Computed values

Task: estimate the the learned potential PET-OMat (on structures that it relaxed and DFT didn't) result for 4H-BaMn$_{2}$O$_{6}$Sr (ion: H, by: interstitial).
Answer: ML-potential diffusion barrier for interstitial H 0.60 eV and E$_{m}$ (H_i, 3D, MLIP) 0.60 eV